At the HSE06+rVV10 on r²SCAN+rVV10 geometries level, single Pt atom on freestanding 1H-phase MoS$_2$ monolayer with both S atoms removed from each of two neighbouring columns (landing site, 77 atoms in the sheet supercell) shows a HOMO energy relative to the vacuum level on the atom's side of -6.06 eV and a LUMO energy relative to the vacuum level on the atom's side of -4.97 eV.
At the r²SCAN+rVV10 level, single Na atom on freestanding 1H-phase WSe$_2$ monolayer with both Se atoms removed from each of two neighbouring columns (landing site, 77 atoms in the sheet supercell) shows a HOMO energy relative to the vacuum level on the atom's side of -4.62 eV and a LUMO energy relative to the vacuum level on the atom's side of -4.14 eV.
At the r²SCAN+rVV10 level, one Na atom on free-standing monolayer h-BN with a four-atom hole (one N and its three neighbours) whose 6 rim atoms each carry one H (where it lands, in a periodic sheet of 74 atoms) shows a HOMO energy relative to the vacuum level on the atom's side of -3.15 eV and a LUMO energy relative to the vacuum level on the atom's side of -2.02 eV.
According to r²SCAN+rVV10, one Rh atom on a free-standing trigonal-prismatic (1H) WS$_2$ monolayer missing two adjacent S atoms from its upper face (adsorption from the upper side, 79 sheet atoms per supercell) has a HOMO energy relative to the vacuum level on the atom's side of -5.52 eV and a LUMO energy relative to the vacuum level on the atom's side of -4.95 eV.
At the r²SCAN+rVV10 level, one Ni atom on free-standing 1L 1H-MoS$_2$ with a 21.8°-misoriented 5-7 tilt boundary with Mo-Mo bonds (landing site, 120 atoms in the sheet supercell) (remark: the cell has a second, opposite boundary) shows a HOMO energy relative to the vacuum level on the atom's side of -5.56 eV and a LUMO energy relative to the vacuum level on the atom's side of -5.43 eV.
According to r²SCAN+rVV10, one Ni atom on free-standing monolayer h-BN with a four-atom hole (one B and its three neighbours) (where it lands, in a periodic sheet of 68 atoms) has a HOMO energy relative to the vacuum level on the atom's side of -4.15 eV and a LUMO energy relative to the vacuum level on the atom's side of -2.17 eV.
At the HSE06+rVV10 on r²SCAN+rVV10 geometries level, one Cu atom on a free-standing 1H-MoTe$_2$ sheet with an isolated Mo vacancy (landing site, 62 atoms in the sheet supercell) shows a HOMO energy relative to the vacuum level on the atom's side of -5.08 eV and a LUMO energy relative to the vacuum level on the atom's side of -4.27 eV.
According to HSE06+rVV10 on r²SCAN+rVV10 geometries, one Pt atom on defect-free freestanding single-layer GaS (landing site, 64 atoms in the sheet supercell) has a HOMO energy relative to the vacuum level on the atom's side of -6.80 eV and a LUMO energy relative to the vacuum level on the atom's side of -4.23 eV.
At the r²SCAN+rVV10 level, single Cu atom on freestanding 1H-phase MoSe$_2$ monolayer with both Se atoms removed from each of two neighbouring columns (landing site, 77 atoms in the sheet supercell) shows a HOMO energy relative to the vacuum level on the atom's side of -5.15 eV and a LUMO energy relative to the vacuum level on the atom's side of -4.66 eV.
According to r²SCAN+rVV10, single Mn atom on suspended monolayer h-BN with a B monovacancy, 6% biaxial tension applied (landing site, 71 atoms in the sheet supercell) has a HOMO energy relative to the vacuum level on the atom's side of -5.25 eV and a LUMO energy relative to the vacuum level on the atom's side of -4.17 eV.
According to r²SCAN+rVV10, one Ir atom on free-standing pristine monolayer 1H-WSe2, at 4% biaxial tension (where it lands, in a periodic sheet of 81 atoms) has a HOMO energy relative to the vacuum level on the atom's side of -5.06 eV and a LUMO energy relative to the vacuum level on the atom's side of -4.63 eV.
According to HSE06+rVV10 on r²SCAN+rVV10 geometries, one Co atom on free-standing pristine monolayer 1T-ZrS2 (where it lands, in a periodic sheet of 48 atoms) (remark: the spin state depends on the k-mesh) has a HOMO energy relative to the vacuum level on the atom's side of -5.22 eV and a LUMO energy relative to the vacuum level on the atom's side of -4.91 eV.
According to HSE06+rVV10 on r²SCAN+rVV10 geometries, one Cu atom on free-standing monolayer GaS with one S vacancy in the upper face (where it lands from above, in a periodic sheet of 63 atoms) has a HOMO energy relative to the vacuum level on the atom's side of -5.10 eV and a LUMO energy relative to the vacuum level on the atom's side of -4.10 eV.
According to HSE06+rVV10 on r²SCAN+rVV10 geometries, single Hf atom on freestanding 1H-phase MoS$_2$ monolayer with both S atoms removed from each of two neighbouring columns (landing site, 77 atoms in the sheet supercell) has a HOMO energy relative to the vacuum level on the atom's side of -5.75 eV and a LUMO energy relative to the vacuum level on the atom's side of -4.52 eV.
According to HSE06+rVV10 on r²SCAN+rVV10 geometries, Ir adatom on free-standing 1H-phase MoS$_2$ monolayer under 4% biaxial tension with a top-face and a bottom-face S vacancy placed as close as possible (landing site, 79 atoms in the sheet supercell) has a HOMO energy relative to the vacuum level on the atom's side of -6.19 eV and a LUMO energy relative to the vacuum level on the atom's side of -5.22 eV.
At the HSE06+rVV10 on r²SCAN+rVV10 geometries level, one Ag atom on a free-standing 1H-MoSe$_2$ monolayer with a top-bottom Se vacancy pair at the closest possible separation (landing site, 79 atoms in the sheet supercell) shows a HOMO energy relative to the vacuum level on the atom's side of -5.15 eV and a LUMO energy relative to the vacuum level on the atom's side of -3.98 eV.
According to r²SCAN+rVV10, one Mn atom on suspended single-layer 1T-PtSe$_2$ with a closest-spaced pair of V_Se, one per face (landing site, 46 atoms in the sheet supercell) has a HOMO energy relative to the vacuum level on the atom's side of -5.45 eV and a LUMO energy relative to the vacuum level on the atom's side of -4.67 eV.
According to HSE06+rVV10 on r²SCAN+rVV10 geometries, single Zn atom on freestanding 1H-phase WS$_2$ monolayer with both S atoms removed from each of two neighbouring columns (landing site, 77 atoms in the sheet supercell) has a HOMO energy relative to the vacuum level on the atom's side of -5.83 eV and a LUMO energy relative to the vacuum level on the atom's side of -4.62 eV.
According to HSE06+rVV10 on r²SCAN+rVV10 geometries, one Cu atom on free-standing monolayer h-BN with a single B vacancy (where it lands, in a periodic sheet of 71 atoms) has a HOMO energy relative to the vacuum level on the atom's side of -6.38 eV and a LUMO energy relative to the vacuum level on the atom's side of -3.94 eV.
According to HSE06+rVV10 on r²SCAN+rVV10 geometries, one Y atom on free-standing monolayer h-BN with a six-atom hole (one ring) whose 6 rim atoms each carry one H (landing site, 72 atoms in the sheet supercell) has a HOMO energy relative to the vacuum level on the atom's side of -3.53 eV and a LUMO energy relative to the vacuum level on the atom's side of -1.97 eV.
At the r²SCAN+rVV10 level, one Ca atom on free-standing monolayer h-BN with a single B vacancy (where it lands, in a periodic sheet of 71 atoms) shows a HOMO energy relative to the vacuum level on the atom's side of -4.39 eV and a LUMO energy relative to the vacuum level on the atom's side of -3.90 eV.
At the r²SCAN+rVV10 level, one Mo atom on free-standing pristine monolayer 1H-MoS2, at 6% biaxial tension (where it lands, in a periodic sheet of 81 atoms) (remark: the spin state depends on the k-mesh) shows a HOMO energy relative to the vacuum level on the atom's side of -5.03 eV and a LUMO energy relative to the vacuum level on the atom's side of -4.85 eV.
According to r²SCAN+rVV10, one Mg atom on free-standing monolayer 1H-WSe2 with a vacancy of one W and all its six Se neighbours (where it lands, in a periodic sheet of 74 atoms) has a HOMO energy relative to the vacuum level on the atom's side of -5.40 eV and a LUMO energy relative to the vacuum level on the atom's side of -5.13 eV.
At the r²SCAN+rVV10 level, one Cr atom on free-standing monolayer h-BN with a single B vacancy, at 2% biaxial tension (where it lands, in a periodic sheet of 71 atoms) shows a HOMO energy relative to the vacuum level on the atom's side of -5.11 eV and a LUMO energy relative to the vacuum level on the atom's side of -2.37 eV.